NH2/NH-terminated amorphous Si3N4 after structural rearrangement, recoil ejection of Si from the surface, individual trajectory of silicon recoiling perpendicularly outward from 3.29 Å below the slab's highest atom, initial kinetic energy 19.35 eV, 4 Si–N bonds to the surface, 0 K, 1.16 nm² cell / r2SCAN molecular dynamics (remark: a learned potential made the glass) / restoring force F acting on the recoiling Si atom at 4.81 fs 11.35 eV/Å / restoring force F acting on the recoiling Si atom at 10.4 fs 2.49 eV/Å / restoring force F acting on the recoiling Si atom at 16.51 fs 3.13 eV/Å / restoring force F acting on the recoiling Si atom at 21.97 fs 3.27 eV/Å / restoring force F acting on the recoiling Si atom at 29.17 fs 4.26 eV/Å / restoring force F acting on the recoiling Si atom at 37.57 fs 3.48 eV/Å